Calculated properties

| Formula | Symmetry | Theory | Result |
|---|---|---|---|
| AgAs15 | P-1 | r²SCAN with spin–orbit coupling | valence-band spin splitting Δv 0.00 meV; α (VB spin splitting) 0.00 eV Å; spin splitting of the conduction band 0.00 meV; k-linear conduction-band spin-splitting coefficient 0.00 eV Å |
| Cd2GeS4 | I-42m | r²SCAN with spin–orbit coupling | valence-band spin splitting Δv 0.00 meV; α (VB spin splitting) 0.08 eV Å; spin splitting of the conduction band 0.00 meV |
| KTe2O6 | C2/m | r²SCAN with spin–orbit coupling | valence-band spin splitting Δv 0.00 meV; α (VB spin splitting) 0.00 eV Å; spin splitting of the conduction band 0.00 meV; k-linear conduction-band spin-splitting coefficient 0.00 eV Å |
| Na2LaYS4 | P2/m | r²SCAN with spin–orbit coupling | valence-band spin splitting Δv 0.00 meV; α (VB spin splitting) 0.00 eV Å; spin splitting of the conduction band 0.00 meV; k-linear conduction-band spin-splitting coefficient 0.00 eV Å |
| BaUON2 | P4/mmm | r²SCAN with spin–orbit coupling | valence-band spin splitting Δv 0.00 meV; α (VB spin splitting) 0.00 eV Å; spin splitting of the conduction band 0.00 meV; k-linear conduction-band spin-splitting coefficient 0.00 eV Å |
| RbNaMgCl4 | P21/m | r²SCAN with spin–orbit coupling | valence-band spin splitting Δv 0.00 meV; α (VB spin splitting) 0.00 eV Å; spin splitting of the conduction band 0.00 meV; k-linear conduction-band spin-splitting coefficient 0.00 eV Å |
| Tl2Mg(SeO3)2 | R-3m | r²SCAN with spin–orbit coupling | valence-band spin splitting Δv 0.00 meV; α (VB spin splitting) 0.00 eV Å; spin splitting of the conduction band 0.00 meV; k-linear conduction-band spin-splitting coefficient 0.00 eV Å |
| rubidium hexafluorobromate | R-3m | r²SCAN with spin–orbit coupling | valence-band spin splitting Δv 0.00 meV; α (VB spin splitting) 0.00 eV Å; spin splitting of the conduction band 0.00 meV; k-linear conduction-band spin-splitting coefficient 0.00 eV Å |
| KLi2SbCl6 | R-3 | r²SCAN with spin–orbit coupling | valence-band spin splitting Δv 0.00 meV; α (VB spin splitting) 0.00 eV Å; spin splitting of the conduction band 0.00 meV; k-linear conduction-band spin-splitting coefficient 0.00 eV Å |
| KLiWS4 | P21/m | r²SCAN with spin–orbit coupling | valence-band spin splitting Δv 0.00 meV; α (VB spin splitting) 0.00 eV Å; spin splitting of the conduction band 0.00 meV; k-linear conduction-band spin-splitting coefficient 0.00 eV Å |
| Cs4In2S5 | P-1 | r²SCAN with spin–orbit coupling | valence-band spin splitting Δv 0.00 meV; α (VB spin splitting) 0.00 eV Å; spin splitting of the conduction band 0.00 meV; k-linear conduction-band spin-splitting coefficient 0.00 eV Å |
| FrF5 | C2/c | r²SCAN with spin–orbit coupling | valence-band spin splitting Δv 0.00 meV; α (VB spin splitting) 0.00 eV Å; spin splitting of the conduction band 0.00 meV; k-linear conduction-band spin-splitting coefficient 0.00 eV Å |
| C14H26CdN2O12 | P-1 | r²SCAN with spin–orbit coupling | valence-band spin splitting Δv 0.00 meV; α (VB spin splitting) 0.00 eV Å; spin splitting of the conduction band 0.00 meV; k-linear conduction-band spin-splitting coefficient 0.00 eV Å |
| C10H6Br2 | Pnma | r²SCAN with spin–orbit coupling | valence-band spin splitting Δv 0.00 meV; α (VB spin splitting) 0.00 eV Å; spin splitting of the conduction band 0.00 meV; k-linear conduction-band spin-splitting coefficient 0.00 eV Å |
| radium carbonate | Pnma | r²SCAN with spin–orbit coupling | valence-band spin splitting Δv 0.00 meV; α (VB spin splitting) 0.00 eV Å; spin splitting of the conduction band 0.00 meV; k-linear conduction-band spin-splitting coefficient 0.00 eV Å |
| SrGa4S7 | Pmn21 | r²SCAN with spin–orbit coupling | valence-band spin splitting Δv 0.00 meV; spin splitting of the conduction band 0.00 meV |